Computed values

When an O atom (bonded to 1 Ga and 3 Zn; 3.99 Å from the defect) at an O vacancy holding two H (charge 0; as two H on metals; the missing O was bonded to 3 In and 1 Zn; nearest metals In at 1.8 Å, Zn at 2.0 Å, In at 2.2 Å, In at 2.6 Å and Ga at 3.5 Å) in amorphous InGaZnO4 is calculated with LAK on r²SCAN geometries (remark: such values missed their lab check; a learned potential made the glass; includes a lasting rearrangement of the glass), the quadrupole coupling C_Q of ¹⁷O is -3.31 MHz.
We ran DFT (r2SCAN) on an O atom (bonded to 2 In and 1 Ga; 3.37 Å from the defect) at interstitial H (charge +1; as a hydroxyl; nearest metals Zn at 2.5 Å, In at 2.7 Å, Zn at 2.8 Å, Ga at 3.0 Å and Zn at 3.0 Å) in amorphous 1:3:2 indium-gallium-zinc oxide (remark: such values missed their lab check; a learned potential made the glass) and found that its quadrupole coupling C_Q of ¹⁷O is 5.36 MHz and its field-gradient asymmetry η is 0.24.